DFT results

a slab model of the tetragonal Hf0.5Zr0.5O2 (112) surface (P42/nmc, free-standing, 8 cation layers) (Miller indices referred to a 3.6 × 3.6 × 5.2 Å cell, alternating Hf and Zr planes, 4 H2O adsorbed per 37 Å² cell on each surface) was studied in r2SCAN+rVV10 (remark: this method missed its lab check; it may have no barrier to the lower form; only metastable), where its surface formation energy (mean of both faces, relative to the crystal and free H2O at 0 K) equals -0.63 J m⁻².
Mg in place of one Ni atom 0.7 Å below the Ni-terminated δ-Ni2Si(100) surface (axes b < a < c, Mg relaxes off the site) was studied in RPBE on rescaled rev-vdW-DF2 geometries (remark: the same calculation in rev-vdW-DF2 missed its lab check on pure metals; the clean slab may be magnetic), where its substitution energy of Mg for Ni relative to solid Mg and ferromagnetic bulk Ni equals 0.33 eV.
Re at the Σ3 (112)[1-10] symmetric tilt grain boundary of bcc Mo (solute at the most compressed Mo site of the GB, 1 atom per 0.73 nm²) was studied in r²SCAN (remark: this method missed its lab check), where its energy of the segregated solute minus that of the solute on a substitutional site in bulk Mo equals -0.08 eV.
Within LDA, wurtzite Ga0.75Sc0.25N with compensating vacancies on 4.17% of the cation sites and compensating vacancies on 4.17% of the N sites (stress-free, one quasi-random Ga34Sc12N46 cell) (remark: the same calculation in r2SCAN+rVV10 missed its lab check) is found to have an optical dielectric constant normal to the c-axis of 6.26 and a high-frequency dielectric constant parallel to the c axis of 6.31.